amorphous SiO2 with 4.1 OH per nm², reaction O-H* + MoCl5 → O-MoCl4* + HCl at a full inhibitor layer of butyltrihydroxysilane (bound by Si(nBu)(OH)3 + H* → SiC4H11O2* + H2O; 2.8 per nm²), 1.45 nm² cell, gas at 10 Pa | transition-state theory on optB88-vdW//r2SCAN+rVV10 (remark: not checked against measurements; one patch of a glass that a learned potential made; the slab has a lower form; with estimated vibrations) | log10 of the net rate per site in s⁻¹ at 250 °C, ignoring competing reactions -5.0 | log10 of the net rate per site in s⁻¹ at 400 °C, ignoring competing reactions -4.0 | log10 of the net rate per site in s⁻¹ at 550 °C, ignoring competing reactions -3.3